r²SCAN+D4 run on LiI (P4/nmm) finished: energy of formation = -1.36 eV per atom [measured: LiI (cubic, Fm-3m): formation enthalpy = -271 kJ/mol]
r²SCAN+D4 run on La₂GeI₂ (R3̄m, #166), temperature: 300 finished: lattice thermal conductivity along c at 300 K by the Boltzmann equation in r2SCAN = 0.63 W/(m K)
r²SCAN+rVV10 run on Cs₂CaP₂O₆(011̄2) (R3̄m, #166) finished: surface energy = 0.63 J/m²
vdW-DF3-opt2 run on m-tantalum trisulfide finished: density = 6.23 g/cm³, energy above competing phases = -69 meV/atom, states at Fermi level = 0.11 per eV per atom [measured: density = 6.2 g/cm³ (monoclinic, X-ray diffraction)]
r²SCAN, from the optical spectrum run on CaAg₂Al₃ (P6/mmm, #191) finished: plasma energy of the free electrons = 5.48 eV
HSE06 run on BiMgSiBO₆ (P2₁/c, #14) finished: net moment = 0.00 μB per atom
r2SCAN run on LiGaGe₂N₄(010) (Pc, #7) finished: surface energy = 1.77 J/m²
r2SCAN run on GdLuO₃ (Pba2, #32) finished: shear modulus = 65 GPa, Young's modulus = 172 GPa